DFT results

| formula | symmetry | system | theory | EA [eV] |
|---|---|---|---|---|
| ordered Al0.8Ga0.2P0.6As0.4 | Cm, #8 | (010) face, 5.9 Å thick film | r2SCAN meta-GGA | 4.98 |
| ordered Ga0.75Al0.25P0.5Sb0.5 | R3m, #160 | (11-20) face, 10.2 Å thick film | HSE06 hybrid DFT | 4.09 |
| ordered Mg0.5Cd0.25Hg0.25Se | P3m1, #156 | (11-20) face, 4.3 Å thick film | DFT-LDA | 3.87 |
| BaCrO4Sr | P21/m, #11 | (010) face, 8.7 Å thick film | r2SCAN meta-GGA | 2.45 |